crystal & space group & system & functional & result \\
\hline
B2MgO6Sr2 & C2/m & +0.75% isotropic strain within the (010) plane & WC & CBM effective mass 0.46 m0 \\
S8TaW3 & Pmm2 & pressure: 8 GPa & r2SCAN+D3(BJ) & unit-cell edge length a 3.148 Å; b-axis length 11.50 Å; c 5.458 Å; D_calc 8.314 g cm⁻³; mean nearest-neighbor separation 2.390 Å; shortest S–neighbor distance in the first coordination shell 2.387 Å \\
O5Ta2 & Cmmm & +2% isotropic strain within the (100) plane & RPBE & strain energy 15.30 meV/atom; mean in-plane normal stress in the tension-positive convention 8.455 GPa \\
NiPtSi2 & P21 & +2% isotropic strain within the (001) plane & CHGNet 0.3.0 (machine-learned potential) & atomic volume 14.1 Å³ per atom \\